Calculated properties

We ran DFT (r2SCAN) on a Rh-for-Si substitution in beta-silicon nitride [P63/m] (net spin 0 μB at charge -3 and 1 μB at charge -4) (remark: one charge is never the lowest (negative U); the spin is unsure; an unsure charge correction; such values missed their lab check) and found that its FWHM at 0 K of the luminescence from hole capture by a centre of charge -4 is 0.50 eV. When interstitial N in gallium(III) nitride (GaN) (net spin 2 μB at charge +1 and 1 μB at charge 0) is calculated with DD-r²SCAN (remark: such values missed their lab check), the FWHM at 0 K of the luminescence from electron capture by a centre of charge +1 is 0.41 eV and the FWHM at 0 K of the luminescence from hole capture by a centre of charge 0 is 0.50 eV.